First-principles data

When the reaction Si-H* + ZrCl4 → Si-ZrCl3* + HCl (ligand exchange on a hydrogen-ended surface) on Si(100)-(2×1), with one H on each dimer atom (1.18 nm² cell) is calculated with ωB97M-V//r2SCAN+rVV10 with a CCSD(T) cluster correction (remark: not checked against measurements), the adsorption energy before reaction, E(adsorbed) − E(separated) is -0.58 eV, the energy of the separated products relative to the separated reactants is 1.29 eV, the reaction energy from separated reactants to adsorbed products, before desorption is 0.92 eV and the E_des of the gaseous product is 0.37 eV.